Q: What does PET-OMat-S (machine-learned potential) give for RbScTe₂ (R3̄m)?
A: The mean atomic volume is 35 Å³/atom.